DFT results

Formula	Space group	System	Method	Result
GaTi2LaC	P4/mmm, #123	-	DFT-HSE06	spin polarisation of the electronic states near the Fermi level 52.91 %; maximum spin magnetic moment on a single atom 0.875 μ_B
Ge7C	Cm, #8	-	DFT-PBEsol	density of states within about 0.2 eV of the Fermi energy 0.145 states/eV per atom; Voigt–Reuss–Hill shear modulus 47.23 GPa; isotropic Young's modulus in the Voigt–Reuss–Hill (VRH) scheme 118.2 GPa; Poisson's ratio from the Hill-averaged bulk and shear moduli 0.251; Vickers hardness H_V from an empirical formula 7.132 GPa; v_L (polycrystal) 5.095 km s⁻¹
ordered Ga0.5Al0.5N	P-4m2, #115	-	DFT-PBEsol	frequency of the lowest Γ-point optical mode (negative values denote imaginary frequencies) 161.0 cm-1; lattice thermal conductivity (κ_xx + κ_yy + κ_zz)/3 at 300 K 104.0 W/(m K); in-plane (⊥ c) lattice thermal conductivity at 300 K 121.0 W/(m K); phonon thermal conductivity along the c-axis at 300 K 70.02 W/(m K); isotropic average of the lattice thermal conductivity tensor at 300 K in the absence of isotopic disorder 111.7 W/(m K)
Ga2Ti2La	I4/mmm, #139	lattice fixed to that of LaSc2Ga2	DFT-r2SCAN	net magnetization 0.49 μB/atom